Formula	System	Theory	Remark	Binding energy E_b of the oxygen 1s level with respect to the vacuum level of the surface without adsorbates (calibrated to one measured line) [eV]	O 1s CLS relative to the substrate component [eV]	Initial-state contribution to the substrate-referenced oxygen 1s binding-energy shift [eV]	Final-state (screening) contribution to the O 1s binding energy shift from the substrate line [eV]
pristine monoclinic HfO2(-111)	surface O atom (bonded to 2 Hf, and to C of the adsorbate; level with the adsorbate-free surface's top heavy atom) beside intact adsorbed CF3COOH, coverage 0.76 per nm²	r2SCAN ΔSCF on r2SCAN+rVV10 geometries	its lab check passed, but had no case like this; at best metastable, as a reacted form is lower; a bond of the surface opens	537.12	1.64	0.89	0.75